Computed values

According to PET-OMat-S (machine-learned potential), In2GaP2As [#8] has a formation energy of -0.3 eV atom⁻¹.

At the PBEsol+D3 level, LiSrSb [P-6m2] shows a formation energy of -0.9 eV atom⁻¹.

According to MACE-MPA-0 (machine-learned potential), Ni3Pd [#139] has a formation energy of 0.0 eV atom⁻¹.

According to OFR2, YV2Ge2 [#139] has a formation energy of -0.6 eV atom⁻¹.

At the TM level, LiHfRhPb [#216] shows a formation energy of -0.5 eV atom⁻¹.

According to LDA, CdCu4O5 [#119] (remark: doubtful: it includes the strain energy of another functional's geometry) has a formation energy of -0.8 eV atom⁻¹.

According to PBEsol, ZrPtIn5 [#123] has a formation energy of -0.3 eV atom⁻¹.

At the r2SCAN level, Mg3Y2Sc [#123] shows a formation energy of -0.1 eV atom⁻¹.

At the HSE06 level, Mo3Rh2Pt [#156] shows a formation energy of 0.0 eV atom⁻¹.

At the LDA level, La4Al2O [#139] (remark: doubtful: it includes the strain energy of another functional's geometry) shows a formation energy of -1.0 eV atom⁻¹.

At the r2SCAN level, Sc3S2 [#166] shows a formation energy of -1.7 eV atom⁻¹.

According to RPA@r²SCAN, Ba2In2O5 [P4/mmm] has a formation energy of -2.3 eV atom⁻¹.

According to LDA, ZrIrCoAl [#216] has a formation energy of -0.8 eV atom⁻¹.

At the PBEsol level, Ru3ZnAl4 [Pmmm] shows a formation energy of -0.6 eV atom⁻¹.

According to r²SCAN+D3(BJ)+SOC, Al5N2As3 [#8] (remark: doubtful: it includes the strain energy of another functional's geometry) has a formation energy of -0.8 eV atom⁻¹.

At the PBEsol level, Ba2SrTeS2 [#8] shows a formation energy of -2.0 eV atom⁻¹.

According to rev-vdW-DF2, YSc2AlN4 [#47] (remark: doubtful: it includes the strain energy of another functional's geometry) has a formation energy of -1.8 eV atom⁻¹.

At the HSE06 level, Nb2CrRu [#225] (remark: doubtful: it includes the strain energy of another functional's geometry) shows a formation energy of -0.1 eV atom⁻¹.

At the LDA level, V3Ag [#65] shows a formation energy of 0.1 eV atom⁻¹.

According to r2SCAN, CGeSi6 [Amm2] has a formation energy of 0.2 eV atom⁻¹.

According to PBEsol, La6Te4SO [C2/m] has a formation energy of -1.8 eV atom⁻¹.

According to HSE06, Ti3Zr [#187] has a formation energy of 0.1 eV atom⁻¹.

According to PBEsol, LiGaSn [Fmmm] has a formation energy of -0.1 eV atom⁻¹.

At the LAK level, Rb2GeSeTe [#11] (remark: doubtful: it includes the strain energy of another functional's geometry) shows a formation energy of -0.8 eV atom⁻¹.